Computed values

crystal & case & method & remark & Gibbs energy rise at 25 °C (between the two points that set ωB97M-V's barrier) [kJ/mol] \\
\hline
aqueous Si(OH)$_{3}$-CH$_{2}$Si(OH)$_{3}$ + F⁻ reaction (Si-C cleavage, SiC or SiCO cluster model) & 3 additional explicit water molecules, 1 M etchant, associative mechanism & B3LYP-D4/C-PCM & this method missed its lab check & 136.0 \\
the aqueous cleavage of the Hf-O bond of Hf(OH)3-OHf(OH)3 (a cluster model of HfO2) by water & no further explicit waters, etchant at 1 mol/L, hydrolysis & B3LYP-D4/C-PCM & this method missed its lab check; the metal has fewer neighbors than in many solids, so may react far more easily than its film; the metal may hold too few waters; ωB97M-V's barriers on metals are below measured ones; forms with a further bridge, which can be much lower, were left out & 48.0 \\
NH$_{3}$-assisted hydrolysis of the Si–N bond in the silicon nitride cluster model Si(OH)$_{2}$F-NHSiH$_{3}$ in aqueous solution & 3 additional explicit water molecules, 1 M etchant, associative mechanism & B3LYP-D4/C-PCM & this method missed its lab check; ωB97M-V's Si-N barriers are far below those from measured etch rates & 42.6 \\
H$_{2}$PO$_{4}$⁻-induced rupture of the Si–O linkage of Si(OH)F$_{2}$-OH in aqueous medium & 3 additional explicit water molecules, 1 M etchant, associative mechanism & B3LYP-D4/C-PCM & this method missed its lab check & 40.3 \\
Si–O scission in SiF$_{3}$–OAl(OH)$_{3}$⁻ by H$_{3}$PO$_{4}$ in aqueous solution (cluster model for Al-bearing silicate) & 3 additional explicit water molecules, 1 M etchant, associative mechanism & B3LYP-D4/C-PCM & this method missed its lab check; the metal has fewer neighbors than in many solids, so may react far more easily than its film; the metal may hold too few waters; forms with a further bridge, which can be much lower, were left out & 44.8 \\
Ge–Ge bond oxidation in GeH(GeH$_{3}$)$_{2}$-GeH$_{3}$ (a germanium cluster model) by H$_{2}$O$_{2}$ in aqueous solution & single-step oxidation in 1 M etchant, 3 extra water molecules treated explicitly & B3LYP-D4/C-PCM & this method missed its lab check; ωB97M-V's barriers for Ge and SiGe are far above those from measured etch rates & 166.7 \\
water-induced Si–O bond scission in aqueous Si(OSiH$_{3}$)(OH)$_{2}$-OSiH$_{3}$ (a molecular model of SiO$_{2}$) & 6 additional explicit water molecules, pure water, associative mechanism & B3LYP-D4/C-PCM & this method missed its lab check & 80.1 \\
aqueous-phase oxidation of Si(SiH$_{3}$)(OH)$_{2}$-SiH$_{3}$ (a model cluster for silicon) by HO$_{2}$⁻ at the Si-Si bond & multistep oxidation, 1 extra explicit water, 1 M etchant & B3LYP-D4/C-PCM & this method missed its lab check; rough, as its top isn't a saddle; with so few waters the barrier may be far off & 33.1 \\
HF-induced Si-Cl cleavage in Si(SiH$_{3}$)$_{3}$-Cl (halogen-etched Si cluster model, aqueous) & 2 additional explicit water molecules, 1 M etchant, associative mechanism & B3LYP-D4/C-PCM & this method missed its lab check & 78.0 \\
the aqueous cleavage of the B-N bond of B(NH2)2-NHB(NH2)2 (a cluster model of boron nitride) by acid hydrolysis with H3O⁺ & 3 further explicit waters, etchant at 1 mol/L, associative path & B3LYP-D4/C-PCM & this method missed its lab check; probably overstates the barrier, as another protonated group would leave first & 47.4 \\
the aqueous cleavage of the Al-N bond of AlCl2(H2O)-NH2 (a cluster model of AlN) by acid hydrolysis with H3O⁺ & 3 further explicit waters, etchant at 1 mol/L, hydrolysis & B3LYP-D4/C-PCM & this method missed its lab check; the metal has fewer neighbors than in many solids, so may react far more easily than its film; the metal may hold too few waters; ωB97M-V's barriers on metals are below measured ones & 57.2 \\
Si–N bond cleavage in the silicon nitride cluster model Si(NH$_{2}$)(OH)$_{2}$-NH$_{2}$ by F⁻ with NH$_{4}$⁺ in aqueous solution & associative reaction path, 1 M etchant as a preformed complex, 3 added explicit waters & B3LYP-D4/C-PCM & this method missed its lab check; ωB97M-V's Si-N barriers are far below those from measured etch rates & 48.5 \\